Calculated properties

hexagonal Mg3Cd(0001) (space group P63/mmc, hexagonal), 5.1 Å thick film; PBE; density of states within about 0.2 eV of the Fermi level: 0.413 states/eV per atom
rhombohedral AuScO2 (space group R-3m, rhombohedral), Sn atom occupying a Sc lattice site, 1 out of 7; PBEsol; lattice constant a: 3.249 Å; lattice constant c: 18.23 Å; mean distance from the doped site to its 6 nearest neighbours: 2.203 Å; change in volume per atom: 2.213 %
La3Ti2AlO9 (space group P-3m1); PBE; volume: 12 Å³ per atom
tetragonal Li2HgI4 (space group P-42m, tetragonal); PBE+D3(BJ); energy of formation: -1.1 eV per atom